First-principles data

CaInGa₂ (Cmcm) / DFT (PBEsol) (remark: without LO-TO splitting) / ω_max(Γ) 189 cm⁻¹
ScAuSe₂ (R3̄m) / SCAN / volume 26 Å^3/atom
In2Al3Sb5 (I-4m2), at 1 GPa / CAM-B3LYP / volume 31 Å^3/atom
BaSrCa₂Si₂ (Pmn2₁) / hybrid DFT (HSE06) / computed energy band gap 0.8 eV
Nb₁₁Ni (Immm) / DFT (r2SCAN) / near-Fermi-level density of states (DOS, window half-width ≈ 0.4 eV) 1.052 states/eV per atom
CsBe4P3 (P4/mmm), -1% uniaxial strain along [100] / DFT (r2SCAN) / computed energy band gap 1.1 eV
Ga₅N₂Sb₃ (R3m) / BEEF-vdW / near-Fermi-level density of states (DOS, window half-width ≈ 0.2 eV) 0.184 states/eV per atom
RbAgF₂ (R3̄m) / HSE06+BSE / binding energy E_b of the lowest-energy direct exciton 2.820 eV / E_opt (first bright exciton) 3.425 eV
K2MgH3F (Immm), at 3 GPa / DFT (PBEsol) (remark: without LO-TO splitting) / ω_max(Γ) 1398 cm⁻¹
LiCu2BiS4 (I-42m) / PET-MAD-S 1.6 (machine-learned potential) / lowest optical phonon frequency at Γ (imaginary shown as negative) 73.63 cm⁻¹
ScTaP (P4/nmm) / MACE-MPA-0 (machine-learned potential) / enthalpy of formation -0.9 eV/atom
Sc₃MnPb₂ (P3̄m1) / PBEsol+SOC / net spin moment 0.4 μB/atom
Ta₄Pd (Fmmm) / MS-PBEl / volume 17 Å^3/atom
AgHg₂InS₄ (I4̄2m) / PET-MAD-S 1.6 (machine-learned potential) / bulk modulus 54 GPa
MgLu₂HfO₆ (R3) / DFT (r2SCAN) / effective mass of electrons 0.47 mₑ
TiTa₃C₂P₂ (P3m1) / DFT (PBEsol) / elastic stiffness constant C33 427.9 GPa / elastic stiffness constant C44 220.4 GPa / Poisson's ratio (Voigt–Reuss–Hill average) 0.227 / polycrystalline P-wave velocity 6.516 km/s / shear sound speed (polycrystalline) 3.872 km/s / elastic Debye temperature θ_D 543.3 K